Formula & Symmetry & System & Functional & Remark & Surface energy [J/m²] \\
\hline
(001)-oriented Rh₄InSn₆ surface & I4̄2m, no. 121 & 9.7 Å thin film & vdW-DF2 & doubtful: it includes the strain energy of another functional's geometry & 0.48 \\